Computed values

1. Cu1 Pd4 Sn1 (C2/m), neutral palladium vacancy (next to 2 Cu, 7 Pd and 3 Sn), 36 atoms per supercell: DFT (PBEsol) electronic DOS in a window of about ±0.4 eV centered on the Fermi energy 0.479 states/eV per atom
2. CoAl7 (P2/m), Ge substituting for Al (site 2 of 5), 3.57% Ge: DFT-LDA electronic DOS in a window of about ±0.4 eV centered on the Fermi energy 0.455 states/eV per atom
3. Al5 Sc6 Zn1 (Cmmm): DFT-LDA electronic DOS in a window of about ±0.4 eV centered on the Fermi energy 0.531 states/eV per atom
4. TaPtZn2 (P4mm): rev-vdW-DF2 electronic DOS in a window of about ±0.4 eV centered on the Fermi energy 0.367 states/eV per atom
5. Ge2 Ni1 Sr2 (C2/m), neutral strontium vacancy (8-fold site), 30 atoms per supercell: r2SCAN+rVV10 electronic DOS in a window of about ±0.4 eV centered on the Fermi energy 0.606 states/eV per atom
6. Bi1 Cs2 F6 (P$\bar{3}$m1): HSEsol (remark: doubtful: the average over energy may be far from the value at the Fermi level itself, and can even change the other way) electronic DOS in a window of about ±0.4 eV centered on the Fermi energy 0.299 states/eV per atom
7. TiNb2Sb (P42/mmc), In substituting for Sb, 1 in 8: r2SCAN meta-GGA electronic DOS in a window of about ±0.4 eV centered on the Fermi energy 1.060 states/eV per atom
8. As1 Hf4 Ir1 (P4/mcc), substitutional gallium on the arsenic site, site fraction 1/4: r2SCAN+SOC electronic DOS in a window of about ±0.4 eV centered on the Fermi energy 0.847 states/eV per atom
9. C2 Si1 Ta1 Ti2 (P$\bar{3}$m1): HSE06 hybrid DFT electronic DOS in a window of about ±0.4 eV centered on the Fermi energy 0.213 states/eV per atom
10. ikunolite (Bi$_4$S$_3$) (R$\bar{3}$m), substitutional selenium on the sulfur site (6-fold site), site fraction 1/12: HSE06+D3(BJ) electronic DOS in a window of about ±0.4 eV centered on the Fermi energy 0.141 states/eV per atom
11. Ni1 Ru1 Sc2 (Fm$\bar{3}$m), neutral nickel antisite on the ruthenium site, 32 atoms per supercell: WC electronic DOS in a window of about ±0.4 eV centered on the Fermi energy 0.518 states/eV per atom
12. C3 Hf4 N4 Zr3 (Cm), substitutional boron on the carbon site (site 2 of 3), site fraction 1/9: HSE03 electronic DOS in a window of about ±0.4 eV centered on the Fermi energy 0.207 states/eV per atom
13. Hf1 Nb1 Ni1 Si2 (C2/m), substitutional cobalt on the nickel site, site fraction 1/6: HISS electronic DOS in a window of about ±0.4 eV centered on the Fermi energy 0.339 states/eV per atom
14. In3 Sb3 Sc10 (P$\bar{6}$2m), neutral antimony vacancy, 32 atoms per supercell: AM05 electronic DOS in a window of about ±0.4 eV centered on the Fermi energy 0.964 states/eV per atom
15. C3 Hf1 Nb4 (P6$_3$/mmc), substitutional zirconium on the hafnium site, with 25% zirconium: rev-vdW-DF2 electronic DOS in a window of about ±0.4 eV centered on the Fermi energy 0.573 states/eV per atom
16. Bi1 Se1 Y1 (P4/nmm), substitutional sulfur on the selenium site, with 25% sulfur: DFT (PBEsol) (remark: doubtful: the k-mesh, or the interpolation on it, may be too coarse) electronic DOS in a window of about ±0.4 eV centered on the Fermi energy 0.221 states/eV per atom
17. Li3CuAgO4 (Cm): DFT (PBEsol) electronic DOS in a window of about ±0.4 eV centered on the Fermi energy 0.344 states/eV per atom, degree of spin polarisation around E$_F$ 21.23 %, largest local magnetic moment (spin contribution) 0.286 Bohr magnetons
18. La1 Ru2 Sb2 (Fmmm): HSE06 hybrid DFT electronic DOS in a window of about ±0.4 eV centered on the Fermi energy 0.321 states/eV per atom
19. C2 Si1 Ta2 V1 (I4mm), neutral silicon vacancy, 30 atoms per supercell: DFT (PBEsol) electronic DOS in a window of about ±0.4 eV centered on the Fermi energy 0.418 states/eV per atom
20. MgTi2Pd9 (P4/mmm), neutral Mg-on-Pd antisite (site 4 of 4), 48-atom cell: DFT (PBEsol) electronic DOS in a window of about ±0.4 eV centered on the Fermi energy 0.505 states/eV per atom
21. Ba8 Ga2 Zn1 (C2/m): v2-sregTM electronic DOS in a window of about ±0.4 eV centered on the Fermi energy 1.071 states/eV per atom
22. TiNbSe4 (C2/m): DFT (PBEsol) electronic DOS in a window of about ±0.4 eV centered on the Fermi energy 0.473 states/eV per atom
23. Hf1 Se4 Ti1 (P$\bar{3}$m1): rVV10 electronic DOS in a window of about ±0.4 eV centered on the Fermi energy 0.310 states/eV per atom
24. Ga3 La2 Pt4 Sc1 (P$\bar{4}$m2): r2SCAN+SOC electronic DOS in a window of about ±0.4 eV centered on the Fermi energy 0.629 states/eV per atom
25. Co1 Si1 Ti1 (P$\bar{6}$2m), substitutional manganese on the titanium site, with 16.7% manganese: HSE06 hybrid DFT electronic DOS in a window of about ±0.4 eV centered on the Fermi energy 0.308 states/eV per atom, degree of spin polarisation around E$_F$ -4.78 %, total magnetic moment per cell 11.62 Bohr magnetons, largest local magnetic moment (spin contribution) 3.982 Bohr magnetons
26. Pt2 Sc1 Zn1 (I4/mmm), neutral scandium antisite on the platinum site, 32 atoms per supercell: DFT (PBEsol) electronic DOS in a window of about ±0.4 eV centered on the Fermi energy 0.369 states/eV per atom
27. Ca2 Ga2 Sr1 (I4/mmm): SOGGA electronic DOS in a window of about ±0.4 eV centered on the Fermi energy 0.855 states/eV per atom
28. Au1 In1 S1 Te1 (Cm): PBEsol+D3(BJ) electronic DOS in a window of about ±0.4 eV centered on the Fermi energy 0.348 states/eV per atom
29. Ca3 N8 Nb3 Ta1 (R$\bar{3}$m), substitutional phosphorus on the nitrogen site (3-fold site), with 12.5% phosphorus: DFT (PBEsol) electronic DOS in a window of about ±0.4 eV centered on the Fermi energy 0.274 states/eV per atom
30. Mo1 Nb2 Ta2 W7 (P3m1), neutral niobium vacancy (14-fold site), 36 atoms per supercell: HSE06 hybrid DFT electronic DOS in a window of about ±0.4 eV centered on the Fermi energy 0.435 states/eV per atom
31. V4AuAlC2 (P-6m2): r2SCAN meta-GGA electronic DOS in a window of about ±0.4 eV centered on the Fermi energy 0.557 states/eV per atom
32. ZrTaNb9 (Cm): r2SCAN meta-GGA electronic DOS in a window of about ±0.4 eV centered on the Fermi energy 1.383 states/eV per atom, ΔH$_{mix}$ relative to Ta$_2$Nb$_9$ (C2/m) and Zr$_2$Nb$_9$ (C2/m) 8.509 meV/atom